First-principles data

According to DFT-PBEsol, rhombohedral TaNbC2 (#166) has a density of states N(E) averaged over approximately E_F ± 0.2 eV of 0.334 states/eV per atom, an average band velocity magnitude at E_F of 7.585 10⁵ m/s and an energy relative to the P-3m1 phase of -1.98 meV atom⁻¹.
At the DFT-PBE level, monoclinic TiTa2IrCo8 (#8) (+1% biaxial strain in the (001) plane) shows a unit-cell parameter a of 9.031 angstrom, a unit cell dimension b of 5.249 angstrom, a unit-cell parameter c of 6.282 angstrom, a density of 11.97 g/cm3, a nearest-neighbor distance averaged over all atoms of 2.547 angstrom and a shortest bond length from Ta to its first coordination sphere of 2.554 angstrom.
According to LAK, rhombohedral CoNiGe4 (#166) (remark: doubtful: it includes the strain energy of another functional's geometry) has an enthalpy of formation of 0.05 eV/atom.
According to DFT-PBEsol, triclinic Li4GeO4 (lithium orthogermanate) (#2) (-2% biaxial strain in the (001) plane) has a unit-cell parameter a of 5.032 angstrom, a unit cell dimension b of 5.058 angstrom, a unit-cell parameter c of 7.713 angstrom, a density of 3.178 g/cm3, a nearest-neighbor distance averaged over all atoms of 1.838 angstrom and a shortest bond length from Ge to its first coordination sphere of 1.744 angstrom.